First-principles data

RPBE//rev-vdW-DF2 run on AlBrCl2 adsorbed on Al-terminated γ-TiAl(110) (remark: the same calculation in rev-vdW-DF2 missed its lab check) finished: Ead (negative = bound) = -1.23 eV, formation energy (reference phases: Al(s), HBr(g), HCl(g), H2(g)) = -4.13 eV
HSE06 (partly with r²SCAN force constants) + T-matrix and Boltzmann transport run on ZnInGaO4 (No. 160), H_i defect, ordered structure, charge state +1, phonon-carrier scattering neglected, defect concentration 1×10²⁰ cm⁻³, directionally averaged (remark: the same calculation in r2SCAN missed its lab check on dopants that give free carriers; the defect's scattering is probably a little low; the real, disordered material conducts heat much less well; rough, as an atom is too loosely held to be harmonic) finished: LTC at room temperature with a 20 nm boundary MFP = 4.98 W m⁻¹ K⁻¹, LTC at room temperature with a 100 nm boundary MFP = 8.10 W m⁻¹ K⁻¹, LTC at room temperature with a 1000 nm boundary MFP = 13.1 W m⁻¹ K⁻¹
optB88-vdW//rev-vdW-DF2 run on reaction 3 Mo(CO)6(g) + 1/2 Si2H6(g) → Mo3Si(s) + 18 CO(g) + 3/2 H2(g) (remark: this method missed its lab check, putting depositions too far uphill) finished: electronic reaction energy ΔEr = 13.93 eV, Gibbs free energy of reaction at 200 °C and 1 bar partial pressure of each gas = 2.18 eV, Gibbs free energy of reaction at 300 °C and 1 bar partial pressure of each gas = -0.05 eV, Gibbs free energy of reaction at 400 °C and 1 bar partial pressure of each gas = -2.25 eV
HSE06 run on Yb-doped monoclinic Hf0.5Zr0.5O2 (P21/c) with Yb on 6.25% of cation sites and charge-compensating vacancies on 1.56% of O sites, stress-free, Hf15Zr15Yb2O63 SQS supercell, one configuration finished: mean static k value at fixed strain = 18.0, minimum principal value of the static relative permittivity tensor at fixed strain = 15.3, intermediate principal static κ at fixed strain = 18.6, maximum principal static dielectric constant, strain-clamped = 19.9
TASK run on O vacancy near the amorphous Al2O3/amorphous InGaZnO4 interface, 1.4 Å from interface 2 in a-Al2O3, coordinated by 3 Al (remark: one site in one model; shallow levels aren't counted; a nearby site is lower; a lower state of another sort isn't counted; a lower structure may be missing) finished: stable charge state across the a-InGaZnO4 band gap = 2 e
DD-RSH-CAM run on GeAsSe (No. 52), P_Se defect (remark: this method missed its lab check on levels) finished: zero-phonon line for electron capture in charge state 0 = 1.28 eV, relaxation energy for electron capture in charge state 0 = 0.20 eV, average phonon energy for electron capture in charge state 0 = 26 meV, HR factor S, lower limit (e⁻ capture, charge state 0) = 7.4, classical ΔEb for nonradiative electron capture at charge 0 = 1.51 eV, emission maximum assuming radiative electron capture by a center of charge 0 = 1.09 eV
binary-encounter-Bethe (BEB) theory on Hartree-Fock orbitals with an ωB97M-V threshold run on gaseous ZnEt(vinyl), name: ethyl(vinyl)zinc (remark: not checked against measurements) finished: total electron-impact ionization cross section at 10 eV = 0.176 Å², total electron-impact ionization cross section at 12 eV = 0.877 Å², total electron-impact ionization cross section at 15 eV = 2.30 Å², total electron-impact ionization cross section at 20 eV = 5.18 Å², total electron-impact ionization cross section at 30 eV = 9.29 Å², total electron-impact ionization cross section at 50 eV = 12.7 Å²
r²SCAN+rVV10 run on β-Si3N4(0001) surface with 6.0 NH2/nm² and 6.0 NH/nm², reaction N-H* + N-HfCl3* → (N)2HfCl2* + HCl (later ligand exchange; following N-H* + HfCl4 → N-HfCl3* + HCl; the grafted Hf is bonded to one N and three NH2 of the surface), 1.50 nm² surface cell (remark: this method missed its lab check on barriers) finished: forward activation energy = 1.23 eV, ΔE‡_rev (adsorbed products) = 0.10 eV, overall kinetic barrier for reaction and desorption (largest cumulative climb between any state and a later one) = 1.55 eV
scalar-relativistic r²SCAN run on isolated neutral Ne–Ca diatomic system, lowest state found, positive when the dipole vector (− to +) points toward Ca finished: dipole moment at a separation of 0.4 Å = 0.65 D, dipole moment at a separation of 0.45 Å = 0.51 D, dipole moment at a separation of 0.5 Å = 1.00 D, dipole moment at a separation of 0.6 Å = 1.12 D, dipole moment at a separation of 0.7 Å = 1.44 D, dipole moment at a separation of 0.8 Å = 1.19 D
CCSD(T)//ωB97X-D3(BJ) run on gas-phase dissociative ionization e⁻ + MoO(OMe)2 → Mo(OMe)2 + O⁺ + 2 e⁻ (remark: not checked against measurements; a large triples correction; a ground state's spin is unsure) finished: thermochemical onset at 0 K = 20.45 eV
PBEsol run on Ru (No. 194), Ru-site Ag at an ⟨a⟩ edge dislocation of the prismatic slip system, 1/3⟨11-20⟩(1-100) slip system, line direction ξ = [0001], 1 defect per 8.5 Å of line length finished: Ag nearest-neighbour distance in bulk = 2.68 Å, Löwdin atomic charge on Ag (bulk) = 0.57 e
HSE06-D3(BJ)//r²SCAN+rVV10 run on α-AlF3(01-12), five-coordinated site, reaction Al(acac)* + F* + Sn(acac)2(g) → Al(acac)2* + SnF(acac)(g) at a top Al atom (originally bonded to 5 F), 1.92 nm² surface cell (remark: not checked against measurements; a state may be metastable) finished: reaction energy ΔE for taking up the ligand = 0.25 eV
ωB97M-V//ωB97X-D3(BJ) run on gas-phase dissociative ionization e⁻ + Me-amd → CH3NC(CH3)N + CH3⁺ + 2 e⁻, parent molecule: the neutral radical of the N,N'-dimethylacetamidinato ligand (remark: not checked against measurements) finished: thermochemical onset at 0 K = 12.90 eV
PBEsol run on layered hexagonal (held flat) GaN with Y on 33.3% of the cation sites, stress-free, one quasi-random Ga32Y16N48 cell (remark: not checked against measurements) finished: a-axis lattice parameter = 3.541 Å, lattice constant c = 4.769 Å
ωB97M-V//ωB97X-D3(BJ) run on gaseous Si(tBu)Cl3, name: (tert-butyl)trichlorosilane finished: AEA = 0.19 eV
ωB97M-V//PBE0-D3(BJ) run on gas-phase reaction Ta(NtBu)(OiPr)3 → Ta(NtBu)(OH)(OiPr)2 + propene (remark: not checked against measurements) finished: heat of reaction at 298 K (ΔH, negative if exothermic) = 74.1 kJ mol⁻¹, Gibbs free energy of reaction at 298 K and 1 bar = 14 kJ mol⁻¹, Gibbs free energy of reaction at 500 K and 1 bar = -29 kJ mol⁻¹, Gibbs free energy of reaction at 700 K and 1 bar = -72 kJ mol⁻¹
PBE0-D3(BJ) on r²SCAN+rVV10 geometries run on hydrogenated a-SiCN containing 39 atom % H (Si36N22C28H54 supercell), reaction Si-N + H2 → Si-H + H-N of one molecule with one Si-N bond, for one typical Si–N bond of length 1.78 Å, Si bound to 3 N and 1 C, departing N bound to 3 Si, Si–N–Si angles of 120° and 125° to this bond (remark: barely checked against measurements; the glass is a bond-switching model; other bonds change too; probably about 0.2 eV too low, to judge by coupled cluster on molecules; the highest of 3 saddles; a higher saddle may lie on the way) finished: E(TS) − E(free molecule) − E(empty glass) = 2.13 eV, transition-state energy above the molecule's lowest state beside the bond = 2.23 eV
LAK on r²SCAN geometries run on amorphous In-Ga-Zn oxide (In:Ga:Zn = 4:2:3), O atom (bonded to 2 In and 1 Zn; 2.96 Å from the defect) at interstitial H (charge -1; as H on metal; nearest metals In at 1.8 Å, In at 2.0 Å, Ga at 2.8 Å, Zn at 3.3 Å and Zn at 3.4 Å) (remark: such values missed their lab check; a learned potential made the glass; usually not the lowest form at this charge; includes a lasting rearrangement of the glass) finished: ¹⁷O quadrupolar coupling constant C_Q = 5.45 MHz
r²SCAN+rVV10 run on SiBCN glass (H atomic fraction 8%, model stoichiometry Si28B24N54C8H10), one NH3 molecule, at rest in the deepest energy well of a single cell, centered 1.95 Å from the closest atom of the undisturbed matrix, with a closest contact of 1.61 Å between N and B (remark: the glass is a bond-switching model; for the intact gas, which may also react with the glass) finished: guest harm. vib. freq. (highest, glass fixed) = 3510 cm⁻¹, 2nd highest harmonic frequency from the guest-only partial Hessian = 3270 cm⁻¹, 3rd highest harmonic frequency of the guest (host atoms fixed) = 3240 cm⁻¹, 4th highest harmonic frequency of the guest (host atoms fixed) = 1660 cm⁻¹, 5th highest harmonic frequency of the guest (host atoms fixed) = 1590 cm⁻¹, 6th highest harmonic frequency of the guest (host atoms fixed) = 1380 cm⁻¹
r²SCAN+rVV10 run on Lu-substituted wurtzite AlN (8.33% cation-site substitution), ε = +2% (biaxial), (0001) film, Al44Lu4N48 SQS supercell, collective wurtzite-to-wurtzite inversion via the layered-hexagonal geometry (remark: not checked against measurements) finished: ΔEsw (switching barrier) = 259.7 meV per formula unit, energy of the switched state referenced to the as-built state, dopants staying on the same sites = 0.3 meV per formula unit, switched charge density along c divided by two (Ps) = 118.0 μC/cm²
HSE06 on r²SCAN geometries run on amorphous In-Ga-Zn-O (In:Ga:Zn = 1:3:6), O atom (bonded to 1 In and 3 Zn; 3.73 Å from the defect) at an O vacancy holding one H (charge +1; as H on metal; the missing O was bonded to 1 In, 1 Ga and 2 Zn; nearest metals Ga at 1.9 Å, Zn at 2.0 Å, Zn at 2.4 Å, In at 2.8 Å and Zn at 3.6 Å) (remark: such values missed their lab check; a learned potential made the glass) finished: ¹⁷O quadrupolar coupling constant C_Q = -2.65 MHz
ωB97X-D3(BJ) run on gaseous Ru(O)H⁻, triplet, anion of: hydridooxoruthenium (remark: a ground state's spin is unsure) finished: harmonic frequency ω_1 (of 3 modes, lowest first) = 556 cm⁻¹, harmonic frequency ω_2 (of 3 modes, lowest first) = 886 cm⁻¹, harmonic frequency ω_3 (of 3 modes, lowest first) = 1872 cm⁻¹
transition-state theory on r²SCAN+rVV10 run on Si(100)-(2×1), with one H on each dimer atom, etch step (*Si)2(*SiH)SiH + CF2(g) → (*Si)(*SiH)SiH-CF2-*Si (CF2 inserting into the Si-Si back bond), 1.18 nm² cell (remark: this method missed its lab check on barriers) finished: log10 of the reaction rate per free site (s⁻¹) from the gas at 1 Torr and 25 °C = 0.2, log10 of the reaction rate per free site (s⁻¹) from the gas at 1 Torr and 250 °C = 0.6, log10 of the reaction rate per free site (s⁻¹) from the gas at 1 Torr and 600 °C = 0.9, log10 of the kinetic constant in s⁻¹ for the adsorbed molecule passing over the barrier at 25 °C = 7.6, log10 of the kinetic constant in s⁻¹ for the adsorbed molecule passing over the barrier at 250 °C = 8.8
HSE06 run on polar orthorhombic (Pca21) ZrO2 with Ti on 12.5% of the cation sites, stress-free, one quasi-random Zr28Ti4O64 cell, single domain, axis 1 the long one and 3 along the polarization as counted from fluorite (remark: not checked against measurements) finished: C44 = 80 GPa, C55 = 40 GPa, C66 = 95 GPa
r²SCAN-D4/SMD//B3LYP-D4 run on formation of Ge(OH)3(NH2) and Ge(OH)4 from H2O and Ge(OH)3(NHGe(OH)3) in an aqueous medium, solutes in molecular (undissociated) form, 1 M in pure water, implicit solvation only (remark: checked against only a few measurements) finished: reaction free energy at 25 °C = -25.4 kJ mol⁻¹
PBEsol run on rutile SnO2 (P42/mnm) finished: Sn-O bond length (6 nearest O atoms) = 2.07 Å, harmonic tin–oxygen stretch constant for the 6 closest oxygen atoms = 7.3 eV/Å²
r2SCAN run on HfO2, recoiling O atom, monoclinic baddeleyite structure, axes a < b < c, β = 99°, bonded to 4 Hf, 192-atom cell at 0 K, kicked along [-1 0.34 0.28], 20° from pointing at a bonded neighbour, on a line that passes 0.7 Å from the Hf atom 2.0 Å ahead, one trajectory after a recoil of 29.7 eV (remark: not checked against measurements; the pseudopotentials are a few % off in the closest collision) finished: excess potential energy ΔE_pot over the pristine lattice at the trajectory's highest-energy snapshot = 21.56 eV
rev-vdW-DF2//r²SCAN+rVV10 run on amorphous SiO2 with 4.1 OH/nm², trimethylaluminium adsorbed on a full inhibitor layer of bis(dimethylamino)dimethylsilane (bound by SiMe2(NMe2)2 + H* → SiC4H12N* + C2H7N; 2.1 per nm²), less one molecule per cell,, 1.45 nm² supercell (remark: not checked against measurements; one patch of a glass that a learned potential made; the reference layer relaxed to a lower form; the slab has a lower form) finished: adsorption energy of the intact molecule, negative when bound = -1.01 eV
ωB97M-V/SMD//B3LYP-D4 with 12 explicit outer waters run on the aqueous equilibrium [Zn(C2H3O2)(H2O)5]⁺ ⇌ [Zn(C2H3O2)(OH)(H2O)3] + H2O + H⁺, ligand, in any protonation state: acetate (remark: this method missed its lab check; the method's mean absolute error on like measurements is 1.6 log units) finished: −log₁₀ Ka (T = 25 °C) = 9.0, ΔrG° at 25 °C = 51.1 kJ mol⁻¹
PBEsol + Boltzmann transport with a constant mean free path run on Ru2B3 (No. 194), structure optimized with r2SCAN (remark: the same calculation in r2SCAN missed its lab check; a component's sign depends on the scattering that is assumed) finished: low-field Hall coefficient R0 for H ∥ a at T = 295 K = 3.91 ×10⁻¹⁰ m³/C, RH (ordinary, B → 0, B ∥ c, T = 295 K, negative if electron-like) = -1.16 ×10⁻¹⁰ m³/C, ordinary Hall effect (OHE) coefficient averaged over orientations at 295 K (weak field, negative for electrons) = 2.22 ×10⁻¹⁰ m³/C
HSE06 (relaxed in HSE06) run on Cl on O's site in amorphous In-Ga-Zn oxide (In:Ga:Zn = 3:2:1), at an O site originally bonded to Zn at 2.01 Å, In at 2.04 Å, In at 2.10 Å, Fermi level at the conduction band minimum, against ½Cl2 and ½O2 (remark: a learned potential made the glass; not checked against measurements; one site in one model; the ion has left its site, so it's more like an interstitial near a neutral vacancy) finished: energy required to form the defect in charge state -1 = 2.27 eV
PBEsol ΔSCF on r²SCAN+rVV10 geometries run on hydroxylated (111) surface of bixbyite-type In2O3 with a bridging OH coverage of 3.4 nm⁻², surface O atom (bonded to H and In, and to Hf of the adsorbate; 0.8 Å above the adsorbate-free surface's top heavy atom) beside the adsorbed product of the step O-H* + HfCl4 → O-HfCl3* + HCl, adsorbed at a surface density of 0.56 × 10¹⁴ per cm² (remark: its lab check passed, but had no case like this; the product may have lower forms) finished: oxygen 1s ionisation energy referred to the adsorbate-free surface's vacuum level after calibration against a single measured line = 536.02 eV, oxygen 1s core-electron binding energy shift (ΔCEBE) from the same level in the substrate = 1.97 eV